Computed values

With GGA-PBEsol, we obtain for hexagonal AgGa [P6̄m2, no. 187] a resistivity times mean free path, ρλ (along c) of 10.22 10⁻¹⁶ Ω m².